Calculated properties

DFT-LDA predicts that Pd4AuCu (101) (P4/mmm, No. 123) (thickness t = 10.7 Å) (remark: doubtful: it includes the strain energy of another functional's geometry) has a surface energy of 2.02 J m⁻².